Calculated properties

[HSE06] tetragonal strontium titanate, ruthenium substituting for titanium (RuTi), net spin 2 μB at charge +2 and 3 μB at charge +1 (remark: depends on the cell's size; may include a distortion of the host itself): mass-weighted displacement ΔQ between the charge states (+2/+1) = 1.59 amu^½ Å, largest displacement of an atom between the charge states (+2/+1) = 0.08 Å
[HSE06] zinc-blende cadmium sulfide, interstitial potassium atom (K_i), with the pure elements as reservoirs (remark: a lower state may be missing; not checked against measurements): formation energy with Fermi level in mid gap = 0.11 eV, most stable charge with Fermi level in mid gap = 1 e, formation energy with Fermi level at valence band top (charge +1) = -0.94 eV
[r2SCAN+rVV10] bare bixbyite In2O3(111), top In atom (originally bonded to 5 O) carrying 3 Cl and 2 THF (the surface has 3 H on its O atoms), 1.78 nm² cell (remark: a state may be metastable): outward displacement of the In atom = 2.56 Å
[HSE06 on r2SCAN geometries] amorphous In-Ga-Zn oxide (In:Ga:Zn = 3:1:2), In atom (bonded to 5 O; 3.98 Å from the defect) at an O vacancy holding one H (charge -1; as H on metal; the missing O was bonded to 1 In and 3 Zn; nearest metals Zn at 1.7 Å, Zn at 1.9 Å, In at 2.0 Å, Zn at 2.1 Å and Zn at 3.3 Å) (remark: such values missed their lab check, which had only other elements; a learned potential made the glass; it may ionize in a larger cell; metals trap two of the electrons, and in HSE06 such forms are almost never as stable as charge +1): quadrupole coupling C_Q of ¹¹⁵In = 270 MHz
[r2SCAN + harmonic transition-state theory] niobium diboride (NbB2) (space group P6/mmm), interstitial fluorine diffusion, in the fastest direction, within the (001) plane, under 1 bar each of HF and H2, as if the solution stayed dilute and no compound formed (remark: not checked against measurements; the real crystal is probably full of vacancies, unlike this ideal one): log10 of the permeability in atoms/(m s) (100 °C) = -70.5, log10 of the permeability in atoms/(m s) (400 °C) = -31.4, log10 of the permeability in atoms/(m s) (800 °C) = -13.2
[HSE06 ΔSCF on r2SCAN geometries] amorphous Ga-Zn oxide (Ga:Zn = 2:1), Ga atom (with a share of the trapped electrons; neighbours O at 1.88, 1.89 and 1.93 Å; nearest metal Ga at 2.56 Å; 1.65 Å from the defect) at an O vacancy (charge 0; the missing O was bonded to 2 Ga and 1 Zn; nearest metals Ga at 1.4 Å, Ga at 1.6 Å, Zn at 2.4 Å, Ga at 3.1 Å and Ga at 3.3 Å) (remark: not checked against measurements; a learned potential made the glass): core-level Ga 2p binding-energy shift (relative to its element's mean in the defect-free film) = -0.40 eV
[HSE06 on r2SCAN geometries] amorphous In-Ga-Zn oxide (In:Ga:Zn = 5:1:6), O atom (bonded to 2 In and 2 Zn; 3.41 Å from the defect) at an O vacancy (charge 0; the missing O was bonded to 2 In and 2 Zn; nearest metals In at 1.6 Å, In at 1.9 Å, Zn at 2.3 Å, Zn at 2.7 Å and Zn at 2.9 Å) (remark: such values missed their lab check; a learned potential made the glass): quadrupole coupling C_Q of ¹⁷O = 2.00 MHz
[rev-vdW-DF2] AlH2(Me-amd) adsorbed on Co(0001), Me-amd: N,N'-dimethylacetamidinate: shortest bond from adsorbate Al to surface Co = 2.37 Å, shortest bond from adsorbate N to surface Co = 2.00 Å, shortest bond from adsorbate H to surface Co = 1.57 Å, Al-N bond length within the adsorbate = 2.03 Å, longest C-N bond length within the adsorbate = 1.48 Å, C-C bond length within the adsorbate = 1.50 Å
[ωB97M-V/SMD//B3LYP-D4] aqueous cleavage of the Zn-O bond of Zn(OH)(H2O)2-OZn(OH)(H2O)2 (a cluster model of an oxide of In, Ga, Zn or Sn, such as IGZO or ITO) by HF with H3O⁺, 3 further explicit waters, etchant at 1 mol/L, its parts already together, a path on which the metal first binds the new group (remark: this method missed its lab check; includes the metal's uptake of water; the metal may hold too few waters; forms with a further bridge, which can be much lower, were left out): Gibbs energy of the reactant complex relative to the separated reactants (25 °C) = -110.4 kJ/mol, Gibbs energy of the intermediate relative to the separated reactants (with the bond whole and a new group other than water on the metal, 25 °C) = -114.6 kJ/mol, Gibbs energy of the second transition state relative to the separated reactants (Zn-O breaks, 25 °C) = -80.8 kJ/mol, Gibbs energy of the product complex relative to the separated reactants (25 °C) = -101.3 kJ/mol
[r2SCAN+rVV10 on rev-vdW-DF2 geometries] bare Ru(0001), ordered monolayer of the thiol C18H38S (R-SH → RS* + ½ H2, R = octadecyl), 4.54 molecules per nm², 2 per cell (remark: not checked against measurements): reaction energy per molecule (from the uncoated surface and the gas, negative if favourable) = -3.82 eV, work function of the uncoated surface = 5.16 eV
[r²SCAN] amorphous InGaO_x (In/Ga = 1/1), O atom (neighbours Ga at 1.84 Å (which has 4 O), Ga at 1.86 Å (4 O), In at 2.16 Å (5 O); 3.61 Å from the defect) at an O vacancy (charge +2; the missing O was bonded to 1 In and 2 Ga; nearest metals Ga at 1.8 Å, In at 1.9 Å, Ga at 2.9 Å, Ga at 3.2 Å and In at 3.7 Å) (remark: such values missed their lab check; a learned potential made the glass; the sign means little, as η is near 1): quadrupole coupling C_Q of ¹⁷O = 5.15 MHz, field-gradient asymmetry η = 0.88
[RPBE on r2SCAN geometries] slab of Si0.5Ge0.5(100)-(2×1) with one Cl at each end of every surface dimer, one impact of a neutral 25 eV H atom, incident along the normal, aimed at a point 0.1 Å from the highest Si atom, on a line that passes 0.64 Å from Cl 1.9 Å above the top and 0.10 Å from Si at the top, slab at 0 K, at the moment of the greatest force on the projectile (remark: not checked against measurements; one trajectory, not a mean): potential energy (relative to the slab at rest and the projectile far away) = 9.33 eV
[r2SCAN+rVV10//rev-vdW-DF2] reaction Rh(EtCp)(chd)(g) + 17/2 H2(g) → Rh(s) + C6H6(g) + 7 CH4(g), chd: 1,3-cyclohexadiene (remark: this method missed its lab check, putting depositions too far uphill): electronic reaction energy = -8.13 eV, reaction free energy with each gas at 1 bar (200 °C) = -6.65 eV, reaction free energy with each gas at 1 bar (300 °C) = -6.58 eV, reaction free energy with each gas at 1 bar (400 °C) = -6.48 eV
[rev-vdW-DF2] the reaction Si2H6* → SiH3SiH2* + H* on Si-terminated NbSi2(10-12) precovered with 5.2 I per nm², 1.53 nm² cell (remark: this method missed its lab check on clean surfaces' barriers; the surface itself rearranges; an adsorbed state may be short-lived; the layer rearranges into a higher form than its reference, and a lower one may exist; no saddle, as the path falls straight to the products; the top lies below the separated reactants or products): energy of the proposed path's top above the adsorbed reactant = -0.03 eV
[RPBE ΔSCF on r2SCAN+rVV10 geometries] clean Cu(111) surface, Cl atom (bonded to Ta, and to Cu of the surface; one of 4 alike) of intact adsorbed TaCl5, coverage 1.14 per nm² (remark: not checked against measurements): core-level Cl 2p3/2 binding-energy shift (relative to Cl bonded to Ta in gaseous TaCl5, a mean over 5 such atoms, after adding the adsorbate-free surface's work function) = -2.49 eV
[ωB97X-D3(BJ)] transition state of the gas-phase reaction Al(CH3CH(CH3)O)(CH3)2 + Si(NH2)(OSiH3)3 → Al(CH3CH(CH3)O)(CH3)(NH2) + Si(CH3)(OSiH3)3, singlet path; second reactant: a molecular model of an amino group on oxide; surface modeled: silicon oxynitride: Si-C distance (forming bond) = 2.05 Å, Si-C Mayer bond order (forming bond) = 0.78
[PBE0-D3(BJ)//ωB97X-D3(BJ)] gas-phase ligand exchange Ni(EtCp)2 + Al(CH3)3 → Ni(EtCp)(CH3) + Al(EtCp)(CH3)2 (remark: not checked against measurements): reaction enthalpy at 298 K = 102.2 kJ/mol
[r2SCAN+rVV10] amorphous GeSe2, reaction Se-Se + CH3OH → Se-OCH3 + H-Se of one molecule with one Se-Se bond, at one 2.36 Å bond picked for a low transition state, with the attacked Se bonded to 1 Ge and 1 Se, and the leaving Se to 1 Se and 1 Ge at an angle of 101° to the bond, in the product (remark: a learned potential made the glass): Bader charge of the attacked Se = 0.18 e, Bader charge of the leaving Se = -0.14 e, Bader charge of the molecule's O = -1.04 e, Bader charge of the transferred H = -0.03 e
[r²SCAN] Al replacing Ru at the coincidence heterointerface of RuAl(110) and the Ta-terminated (0001) face of WC-prototype TaN, one antisite atom per 1.51 nm², matched at 6:10 surface cells, rotated by 24.7°, TaN strained by 1.6% and -0.5% (remark: not checked against measurements; an idealized interface, with no sites tried inside the TaN): segregation energy from a substitutional site in bulk RuAl (negative if bound) (most stable site) = 0.22 eV
[ωB97M-V/SMD//B3LYP-D4] Si(OH)3-NHSi(CH3)3 cluster model of SiCN at the intermediate of its aqueous Si-N bond cleavage by HF with H3O⁺, 3 further explicit waters, etchant at 1 mol/L, its parts already together, associative path; at this point: adduct: Si-N Wiberg bond order (bond to the leaving group) = 0.44, intrinsic atomic orbital charge on the central Si = 1.90 e, intrinsic atomic orbital charge on the leaving N = -0.92 e, Si-F Wiberg bond order (new bond) = 0.51
[PBEsol on rescaled r2SCAN geometries] ruthenium dioxide (RuO2) (space group P42/mnm), interstitial nitrogen atom (N_i), N takes a site of O and pushes that atom out, under 1 bar each of NH3 and H2, if no compound forms (remark: not checked against measurements; run without spin, though r2SCAN would give the crystal moments): log10 of the solubility in N atoms per host atom (100 °C) = -59.4, log10 of the solubility in N atoms per host atom (400 °C) = -32.1, log10 of the solubility in N atoms per host atom (800 °C) = -19.3
[r2SCAN ΔSCF on r2SCAN+rVV10 geometries] Al2O3(1-102) (α phase, hydroxylated, terminal OH: 4.1 nm⁻², bridging OH: 4.1 nm⁻²), N atom (bonded to 2 C, and to Al of the surface) of intact adsorbed pyridine, coverage 0.82 per nm²: core-level N 1s binding energy (from the vacuum level of the adsorbate-free surface, calibrated to one measured line) = 404.65 eV
[HSE06 on r2SCAN+rVV10 geometries] Pca2₁ HfO2 with 12.5% Gd on cation sites, compensated by vacancies on 3.12% of O sites, clamped to the polar phase's (001) plane at +2% biaxial strain, in its own lowest orientation, one quasi-random Hf28Gd4O62 cell (remark: not checked against measurements): energy relative to the polar Pca21 film = -11.8 meV per formula unit
[RPBE//rev-vdW-DF2] elementary step CH3C(CH2)NC(CH2)NC(CH3)CH3* → CH3C(CH2)NC(CH2)NC(CH2)CH3* + H* on the Al/Cu-terminated η2-CuAl(001) surface, with cell axes ordered b < c < a (remark: not checked against measurements): reaction energy (each species adsorbed separately) = 0.04 eV